| compound | space group | case | functional | remark | result |
|---|---|---|---|---|---|
| Rh2HfSi | #225 | - | r²SCAN | - | enthalpy of formation -0.84 eV per atom |
| Ni4CoO8 | #12 | - | HSE | - | enthalpy of formation -1.00 eV per atom |
| CaZr(AsO4)2 | #119 | - | HSE | - | calculated energy gap 5.82 eV |
| Mg2Ni2Ge | #71 | - | G0W0@r2SCAN | - | G0W0 electron lifetime at 2 eV 6.8 fs; hot-electron inelastic mean free path at 2 eV calculated with G0W0 6.3 nm; hot-electron inelastic mean free path at 5 eV calculated with G0W0 2.0 nm; G0W0 hole lifetime at 2 eV 4.0 fs; hole IMFP at 2 eV (G0W0) 0.5 nm |
| La4SbTe7 | #115 | - | r2SCAN+rVV10 | - | calculated energy gap 0.00 eV |
| PbNiO3 | #161 | - | r²SCAN | - | average volume per atom 11.7 Å³ per atom |
| Ca2LaRh | #63 | - | r²SCAN | - | enthalpy of formation -0.41 eV per atom |
| Ba3TiNb4O15 | #7 | - | r²SCAN | - | shear modulus μ 62 GPa; Young's modulus E 161 GPa |
| KMgAsO4 | #33 | (100) surface | r²SCAN | - | ionization potential (IP) 5.50 eV |
| Li3PrS3 | #148 | (0001) surface | r²SCAN | 4f levels left out | ionization potential (IP) 5.02 eV |
| BaRhCd | #62 | - | r²SCAN | - | average volume per atom 25.2 Å³ per atom |
| Ti2VMo2 | R-3m | - | r²SCAN | the magnetic order is undecided | magnetic moment per atom 0.13 Bohr magnetons per atom |